Calculated properties

compound; symmetry; case; experiment; functional; remark; result
AlInMgTe4; I-4, no. 82; Pb_In center, 1 in 5; -; r2SCAN; -; "lattice constant a 6.228 Å; length of lattice vector c 12.47 Å; average of the 4 shortest interatomic distances from the doping site 3.014 Å; ΔV_atom/V_atom 0.727 %"
K3NbSeTe3; R3m, no. 160; -; -; LDA; -; "calculated largest Eg near the Fermi energy 0.998 eV; calculated occupied-unoccupied gap 0.998 eV"
Ta3Mo; Pmma; -; -; HSE06; -; DOS within ~0.2 eV of EF 0.725 states/eV per atom
Ca3Mg2In2; Immm; (100) surface, 9.3 Å film; -; PBEsol; -; surface energy per unit area 0.7 J/m^2
AgI2Rb(100) slab; I-4m2, no. 119; 9.0 Å film; -; HSE06; -; surface energy per unit area 0.1 J/m^2
MnP-type GePt(110) slab; Pnma, no. 62; 6.2 Å film; -; r2SCAN; -; surface energy per unit area 1.3 J/m^2
BaPdZnAl; R3m; neutral Zn-on-Al antisite, 32-atom cell, from the pure elements; -; r2SCAN; -; E_form 0.3 eV
FeNZr3(110) slab; Cmcm, no. 63; 6.2 Å film; -; PET-OMat-S (machine-learned potential); -; surface energy per unit area 1.7 J/m^2
RbNa2AcI6; R3; neutral Na vacancy (site 2 of 2), 30-atom cell, from the pure elements; -; r2SCAN; -; E_form 4.1 eV
Cu2SnS3; Imm2; (010) surface, 11.4 Å film; -; HSEsol; -; calculated band gap 0.8 eV
AuBiOS; Cmme, no. 67; -; -; LDA; -; DOS within ~0.4 eV of EF 0.049 states/eV per atom
Pb5S4Se2Sn(10-10) slab; P-3m1, no. 164; 7.3 Å film; -; r2SCAN; -; ionization energy 5.1 eV
GeO4V(110) slab; I4_1md, no. 109; 4.4 Å film; -; mBEEF; -; largest single-site spin moment (m_max) 1.056 μ_B
AlMn; Pm-3m, no. 221; -; AlMn (τ, P4/mmm): ordered moment = 1.94 μB (for Mn); HSE06; -; "total spin magnetic moment of the cell 53.05 μ_B; largest single-site spin moment (m_max) 3.467 μ_B"
In3Mg12Rh; P4/mmm, no. 123; -; -; OFR2; -; DOS within ~0.4 eV of EF 0.435 states/eV per atom
Cu4Sc3Si4; C2/m, no. 12; neutral Vac_Si center (3-fold site), 33-atom cell; -; LDA; -; DOS within ~0.4 eV of EF 0.368 states/eV per atom
CNbV(010) slab; C2/m, no. 12; 4.5 Å film; -; r2SCAN; -; surface energy per unit area 3.0 J/m^2
CoNiPt2(100) slab; I4/mmm, no. 139; 9.4 Å film; -; PET-OMat-S (machine-learned potential); -; surface energy per unit area 2.1 J/m^2
AlPdRhZn(110) slab; P4mm, no. 99; 8.5 Å film; -; r2SCAN; -; calculated band gap 0.0 eV
PdPtZr2; Pmn2_1, no. 31; -; -; N12; -; V/N 19 Å^3/atom
Ta4MoRuC2N4; Cm; -; -; PET-OMAD-S (machine-learned potential); -; bulk modulus 251 GPa
C4NbTa2V; R-3m, no. 166; -; -; PET-MAD-S 1.6 (machine-learned potential); -; "single-crystal elastic constant C44 201.9 GPa; Poisson's ratio νH in the Hill approximation 0.230; longitudinal wave velocity of the polycrystalline aggregate 6.394 km s⁻¹; S-wave velocity of the polycrystalline material 3.785 km s⁻¹; Debye temperature from elastic wave velocities 567.8 K"
Ga4InTe7; Pmn2_1, no. 31; -; -; PET-OMat-S (machine-learned potential); -; formation energy from the elements -0.3 eV per atom
CNNb2; P-6m2, no. 187; neutral C_N center, 32-atom cell, from the pure elements; -; PBEsol; -; E_form 1.7 eV
RbK2Bi; P-6m2; Ba substituting for K (next to 3 Bi and 6 K), 1 in 12; -; SevenNet-l3i5 (machine-learned potential); -; substitution energy E_sub -0.6 eV
Na4O4Ti; P-1, no. 2; neutral Vac_Na center (site 3 of 4), 36-atom cell, from the pure elements; -; r2SCAN+rVV10; doubtful: it includes the strain energy of another functional's geometry; E_form 4.4 eV
GaInLiNaS4; I-4, no. 82; -; -; mTASK; -; hole effective mass (harmonic mean over directions) 1.157 m_e
Nb2W2Ge3Si5; Pmm2; As substituting for Ge (site 2 of 3), 1 in 6; -; GAM; -; substitution energy E_sub 0.3 eV
MgZr2N3; Pnma; -; -; mBEEF; -; DOS within ~0.4 eV of EF 0.167 states/eV per atom
InRuZr6; R-3, no. 148; -; -; MACE-MPA-0 (machine-learned potential); -; lowest zone-center optical phonon frequency (negative if imaginary) 78.24 cm-1
Mo5W3; Im-3m, no. 229; Pb_Mo center (next to 8 Mo), 1 in 20; -; r2SCAN+rVV10; -; substitution energy E_sub 2.2 eV
NbO9Sr3TaZn; P3m1, no. 156; -; -; r2SCAN; doubtful; hole effective mass (harmonic mean over directions) 0.823 m_e